* Sr5Cu2N4 (P4/ncc): r2SCAN shifted to the HSE06 gap refractive index at long wavelengths 2.74, electronic permittivity 7.51, refractive index at 589 nm 2.64, birefringence at long wavelengths 0.058, birefringence at 589 nm 0.933, onset of direct absorption at 1 per μm 0.81 eV
* monoclinic Br7K3Ti (Cm): r2SCAN+rVV10 shifted to the HSE06 gap refractive index at long wavelengths 1.98, electronic permittivity 3.90, refractive index at 589 nm 2.53, birefringence at long wavelengths 0.134, birefringence at 589 nm 1.131, onset of direct absorption at 1 per μm 2.04 eV
* trigonal Cd2H8LiRb3 (P-3m1): r2SCAN shifted to the HSE06 gap refractive index at long wavelengths 1.77, electronic permittivity 3.13, refractive index at 589 nm 1.82, birefringence at long wavelengths 0.000, birefringence at 589 nm 0.002, Abbe number 22
* monoclinic BrCaMnO2 (C2/m): r2SCAN+U shifted to the HSE06 gap refractive index at long wavelengths 1.94, electronic permittivity 3.77, refractive index at 589 nm 2.01, birefringence at long wavelengths 0.174, birefringence at 589 nm 0.214, Abbe number 15
* orthorhombic CaCoO10Si4 (Ccce): r2SCAN+U shifted to the HSE06 gap refractive index at long wavelengths 1.60, electronic permittivity 2.58, refractive index at 589 nm 1.62, birefringence at long wavelengths 0.017, birefringence at 589 nm 0.019, Abbe number 64
* cubic IrMgTaZn (F-43m): r2SCAN shifted to the HSE06 gap refractive index at long wavelengths 5.21, electronic permittivity 27.2, refractive index at 589 nm 7.22, onset of direct absorption at 1 per μm 1.27 eV, calculated onset above band gap 0.94 eV, onset of direct absorption at 10 per μm 1.27 eV
* Ba3Pb2(BO3)3Br (C2221): r2SCAN shifted to the HSE06 gap refractive index at long wavelengths 1.93, electronic permittivity 3.71, refractive index at 589 nm 1.97, birefringence at long wavelengths 0.008, birefringence at 589 nm 0.010, Abbe number 28
* cubic CaLu2O4 (Fd-3m): r2SCAN shifted to the HSE06 gap refractive index at long wavelengths 1.86, electronic permittivity 3.45, refractive index at 589 nm 1.89, Abbe number 44, onset of direct absorption at 1 per μm 5.54 eV, calculated onset above band gap 0.10 eV
* monoclinic B3Ca4O10Sm (Cm): r2SCAN shifted to the HSE06 gap refractive index at long wavelengths 1.72, electronic permittivity 2.94, refractive index at 589 nm 1.73, birefringence at long wavelengths 0.028, birefringence at 589 nm 0.029, Abbe number 58
* monoclinic F2ORu (P21/c): r2SCAN shifted to the HSE06 gap refractive index at long wavelengths 2.50, electronic permittivity 6.25, refractive index at 589 nm 3.32, birefringence at long wavelengths 0.926, birefringence at 589 nm 1.922, onset of direct absorption at 1 per μm 2.13 eV
* orthorhombic ClKO2 (Cmcm): r2SCAN shifted to the HSE06 gap refractive index at long wavelengths 1.63, electronic permittivity 2.64, refractive index at 589 nm 1.64, birefringence at long wavelengths 0.308, birefringence at 589 nm 0.324, Abbe number 49
* orthorhombic CuKS2Zn (Cmme): r2SCAN shifted to the HSE06 gap refractive index at long wavelengths 2.16, electronic permittivity 4.65, refractive index at 589 nm 2.25, birefringence at long wavelengths 0.096, birefringence at 589 nm 0.129, Abbe number 17
* monoclinic InMoO4 (P21/c): r2SCAN+U shifted to the HSE06 gap refractive index at long wavelengths 2.44, electronic permittivity 5.94, refractive index at 589 nm 2.71, birefringence at long wavelengths 0.207, birefringence at 589 nm 0.504, onset of direct absorption at 1 per μm 1.85 eV
* SO3 (Ama2): r2SCAN+rVV10 shifted to the HSE06 gap refractive index at long wavelengths 1.65, electronic permittivity 2.73, refractive index at 589 nm 1.67, birefringence at long wavelengths 0.053, birefringence at 589 nm 0.055, Abbe number 66
* hexagonal InO19Ta7 (P-6c2): r2SCAN shifted to the HSE06 gap refractive index at long wavelengths 2.17, electronic permittivity 4.73, refractive index at 589 nm 2.24, birefringence at long wavelengths 0.032, birefringence at 589 nm 0.040, Abbe number 26
* hexagonal Ag2Ba2PSb (P-6m2): r2SCAN+rVV10 shifted to the HSE06 gap refractive index at long wavelengths 3.38, electronic permittivity 11.4, refractive index at 589 nm 4.68, birefringence at long wavelengths 0.625, birefringence at 589 nm 1.354, onset of direct absorption at 1 per μm 1.10 eV
* monoclinic Br4CdCsTl (P21/m): r2SCAN+rVV10 shifted to the HSE06 gap refractive index at long wavelengths 1.91, electronic permittivity 3.66, refractive index at 589 nm 1.97, birefringence at long wavelengths 0.071, birefringence at 589 nm 0.078, Abbe number 22
* Ba2SrF6 (Immm): r2SCAN shifted to the HSE06 gap refractive index at long wavelengths 1.49, electronic permittivity 2.23, refractive index at 589 nm 1.50, birefringence at long wavelengths 0.001, birefringence at 589 nm 0.001, Abbe number 95
* NiGaCr4Se8 (F-43m): r2SCAN shifted to the HSE06 gap refractive index at long wavelengths 3.52, electronic permittivity 12.4, refractive index at 589 nm 3.35, onset of direct absorption at 1 per μm 0.85 eV, calculated onset above band gap 0.00 eV, onset of direct absorption at 10 per μm 1.33 eV
* orthorhombic As4Ba3Na4 (Immm): r2SCAN+rVV10 shifted to the HSE06 gap refractive index at long wavelengths 2.84, electronic permittivity 8.07, refractive index at 589 nm 3.30, birefringence at long wavelengths 0.171, birefringence at 589 nm 0.128, onset of direct absorption at 1 per μm 0.84 eV
* Cs2ReIBr5 (I4mm): r2SCAN+rVV10 shifted to the HSE06 gap refractive index at long wavelengths 2.01, electronic permittivity 4.04, refractive index at 589 nm 2.12, birefringence at long wavelengths 0.059, birefringence at 589 nm 0.093, onset of direct absorption at 1 per μm 2.92 eV
* monoclinic CsLiO4S: r2SCAN shifted to the HSE06 gap refractive index at long wavelengths 1.55, electronic permittivity 2.42, refractive index at 589 nm 1.56, birefringence at long wavelengths 0.007, birefringence at 589 nm 0.007, Abbe number 79
* K2AgSnF8 (P-1): r2SCAN shifted to the HSE06 gap refractive index at long wavelengths 1.46, electronic permittivity 2.13, refractive index at 589 nm 1.48, birefringence at long wavelengths 0.124, birefringence at 589 nm 0.148, Abbe number 30
* rhombohedral FHfN (R-3m): r2SCAN shifted to the HSE06 gap refractive index at long wavelengths 2.25, electronic permittivity 5.08, refractive index at 589 nm 2.31, birefringence at long wavelengths 0.108, birefringence at 589 nm 0.118, Abbe number 29